DFT results

According to HSE06@PBE, monoclinic GeSiN2O (space group Cm, monoclinic) has a calculated E_gap of 5.15 eV.

According to DFT (PBE), rhombohedral Ge9Si5 (space group R3m, rhombohedral) (biaxial ε∥ = -0.8%, (0001) plane) has a calculated E_gap of 0.42 eV.

According to B3LYP, NaLiGa2Se4 (space group C2221) has a calculated E_gap of 3.21 eV.

According to optB88-vdW, orthorhombic Mg2Zn2S3Se (space group Amm2, orthorhombic) has a calculated E_gap of 2.16 eV.

At the DFT (PBE) level, Cs2Sn2PtS4 (space group Fmmm) shows a calculated E_gap of 0.00 eV.

At the DFT (LDA) level, tetragonal Sr3HfMn2O9 (space group P4mm, tetragonal) (biaxial ε∥ = -2.25%, (001) plane) shows a calculated E_gap of 0.00 eV.

According to revTPSS, hexagonal AlB5N6 (space group P-62m, hexagonal) has a calculated E_gap of 4.00 eV.

According to hybrid DFT (HSE06), monoclinic Rb2K3Cl5 (space group C2/m, monoclinic) (biaxial ε∥ = +2.4%, (010) plane) has a calculated E_gap of 6.21 eV.

At the PBE0@PBE level, a free-standing 2D crystal of In3Se2S shows a calculated E_gap of 2.97 eV.

According to HSE06@PBE, YInN2 (space group P4/nmm) (+1.5% biaxial strain in the (001) plane, other dimensions held) has a calculated E_gap of 1.57 eV.

According to rSCAN, Pd3Ag3Sn2 (space group Pmm2) has a calculated E_gap of 0.00 eV.

At the DFT (LDA) level, B2 NiMn (biaxial ε∥ = -1%, (001) plane) shows a calculated E_gap of 0.00 eV. Experiment gives unstrained NiMn (L1_0, P4/mmm) a band gap of 0 eV (a metal, no gap).